Hf3Se [Cmcm], (110) surface, 10.1 Å film by N12 (remark: doubtful: it includes the strain energy of another functional's geometry) => surface energy per unit area 1.87 J/m²
(100)-oriented orthorhombic vanadia surface [Pmmn], d_slab = 5.3 Å by r2SCAN+D3(BJ)-ATM => surface energy per unit area 0.47 J/m²
(11-20)-oriented trigonal Nb3MoAl2C2 surface [P3m1], d_slab = 7.7 Å by HSE (remark: doubtful: it includes the strain energy of another functional's geometry) => surface energy per unit area 2.78 J/m²
(11-20)-oriented trigonal SrCaZn2Si2 surface [P-3m1], d_slab = 6.3 Å by r²SCAN => surface energy per unit area 1.21 J/m²
(010)-oriented monoclinic Ga2SSe2 surface [Cm], d_slab = 11.3 Å by rSCAN (remark: doubtful: it includes the strain energy of another functional's geometry) => surface energy per unit area 0.32 J/m²
(100)-oriented orthorhombic BaZn2Al5 surface [Immm], d_slab = 6.3 Å by GAM (remark: doubtful: it includes the strain energy of another functional's geometry) => surface energy per unit area 0.89 J/m²
(101)-oriented tetragonal Mg4Pd5Au surface [P4/mmm], d_slab = 12.6 Å by HISS (remark: doubtful: it includes the strain energy of another functional's geometry) => surface energy per unit area 1.39 J/m²
(100)-oriented tetragonal Ba3IrO7 surface [P4/mbm], d_slab = 11.6 Å by r²SCAN => surface energy per unit area 0.43 J/m²
(001)-oriented monoclinic AgZn4 surface [C2/m], d_slab = 16.5 Å by HSE (remark: doubtful: it includes the strain energy of another functional's geometry) => surface energy per unit area 0.87 J/m²
(100)-oriented tetragonal CaPd2InGa surface [P4/nmm], d_slab = 4.3 Å by PET-OMat-S (machine-learned potential) => surface energy per unit area 0.76 J/m²
(10-10)-oriented trigonal Ni2CuIn2 surface [P-3m1], d_slab = 10.7 Å by N12 (remark: doubtful: it includes the strain energy of another functional's geometry) => surface energy per unit area 1.51 J/m²
(100)-oriented tetragonal Rb2NiCl5 surface [I4mm], d_slab = 14.1 Å by r²SCAN => surface energy per unit area 0.15 J/m²
(010)-oriented monoclinic Ti4Mo surface [P2_1/m], d_slab = 4.4 Å by EAM (force field) (remark: doubtful) => surface energy per unit area 1.47 J/m²
(100)-oriented tetragonal CrMnAl surface [I4mm], d_slab = 5.7 Å by r²SCAN (remark: doubtful: it includes the strain energy of another functional's geometry) => surface energy per unit area 2.72 J/m²
(11-20)-oriented rhombohedral MgCd3STe3 surface [R3m], d_slab = 8.9 Å by r2SCAN+SOC (remark: doubtful: it includes the strain energy of another functional's geometry) => surface energy per unit area 0.27 J/m²
(010)-oriented monoclinic sodium nickel dioxide surface [P2_1/c], d_slab = 6.0 Å by r²SCAN => surface energy per unit area 1.22 J/m²
(11-20)-oriented rhombohedral Cs2K2CdP2 surface [R-3m], d_slab = 14.4 Å by GGA-PBEsol => surface energy per unit area 0.26 J/m²
(010)-oriented orthorhombic Ti3C surface [Immm], d_slab = 12.5 Å by GGA-PBEsol => surface energy per unit area 1.98 J/m²
Sc3Se [Cmcm], (001) surface, 4.2 Å film by r²SCAN => surface energy per unit area 1.55 J/m²
MgNi4P2 [R-3m], (11-20) surface, 5.6 Å film by r²SCAN => surface energy per unit area 1.49 J/m²
Ta5Pd [Cmmm], (010) surface, 13.5 Å film by PET-MAD-S 1.6 (machine-learned potential) => surface energy per unit area 2.97 J/m²
(10-10)-oriented trigonal TiNb2Ru3 surface [P-3m1], d_slab = 15.2 Å by GGA-PBEsol (remark: doubtful: the cells may differ in a second way, such as a distortion that only some of them made, so their differences needn't come from the stated change) => surface energy per unit area 2.50 J/m²
Y6BSe3S2 [C2/m], (010) surface, 5.9 Å film by r²SCAN => surface energy per unit area 1.00 J/m²
(100)-oriented tetragonal Sr2CuO2ClI surface [I4mm], d_slab = 7.9 Å by GGA-PBEsol => surface energy per unit area 0.70 J/m²